1. NaRh2P2 (#139), element: Rh: r²SCAN, with a core hole average Rh 3d5/2 binding energy (core-hole method) 308.10 eV, largest Rh 3d5/2 core-level shift between any two sites 0.00 eV
2. RbKWO4 (#8): DFT-r2SCAN mean atomic volume 19.4 Å³ per atom